First-principles data

We ran r²SCAN on the dilute limit of Ba doping in Hf5ZrN6 in C2/m and found that its heat of solution of barium on the zirconium sublattice is 2.86 eV, its enthalpy of solution of Ba substituting for Zr at the solubility limit is 3.57 eV and its Ba_Zr defect relaxation volume ΔV_rel is 13.9 Å³.